Calculated properties

Crystal	Space group	Case	Theory	Remark	Result
SrSnSeO6	P312	-	LDA	doubtful: it includes the strain energy of another functional's geometry	ΔEf -1.9 eV atom⁻¹
NbPtSi2	No. 129	with the lattice vectors of NbNiSi2	PBEsol	-	D(E) averaged from about 0.2 eV below to about 0.2 eV above EF 0.445 states/eV per atom
magnesium indium oxide	No. 11	-	r2SCAN	-	ρ 5.644 g/cm^3; average nearest-neighbour interatomic distance 2.040 Å; cell parameter a 6.655 Å; unit-cell parameter b 4.235 Å; c 6.732 Å; β angle of the conventional unit cell 99.60 degrees
AlB2As3	No. 119	under 7.5 GPa pressure	PBEsol	-	lowest Γ-point phonon frequency excluding acoustic modes (imaginary reported as negative) 87.76 cm-1
Rh2PdAuNi4Ge4	No. 107	-	r2SCAN	without LO-TO splitting	highest-frequency Γ mode without LO–TO splitting 310 cm-1
Sr2Hf3O8	No. 12	-	PBEsol	without LO-TO splitting	highest-frequency Γ mode without LO–TO splitting 649 cm-1
VCr	No. 15	-	HSEsol	-	D(E) averaged from about 0.4 eV below to about 0.4 eV above EF 0.542 states/eV per atom
AgPS	No. 62	-	PET-OMat-S (machine-learned potential)	without LO-TO splitting	highest-frequency Γ mode without LO–TO splitting 495 cm-1
Zn2Ni3As	No. 166	-	MACE-MPA-0 (machine-learned potential)	-	bulk modulus K 124 GPa
La2ZrN3	No. 164	-	mBEEF	-	ΔEf -1.6 eV atom⁻¹
Rh3Zn2Sb	P-3m1	-	PBEsol	-	resistivity–mean free path product in the basal plane 14.40 10⁻¹⁶ Ω m²; (ρλ)_c 14.18 10⁻¹⁶ Ω m²; isotropic Poisson ratio (VRH) 0.388; polycrystalline longitudinal elastic wave velocity vl 4.855 km s⁻¹; aggregate shear-wave velocity VS 2.079 km s⁻¹; elastic-constant Debye temperature TD 288.0 K
BaSr2NbSn2O9	No. 156	-	HSE06	-	ΔEf -2.4 eV atom⁻¹
Ga7P2Sb5	R3m	-	PBEsol	-	bulk modulus K 58 GPa
ScPt2Si2	No. 12	-	PBEsol	-	electrical resistivity at 300 K 18 micro-ohm cm
GaHBr	No. 71	-	LDA	doubtful: it includes the strain energy of another functional's geometry	ΔEf -0.4 eV atom⁻¹
aluminum vanadate	No. 227	-	AK13	-	calculated bandgap energy 3.2 eV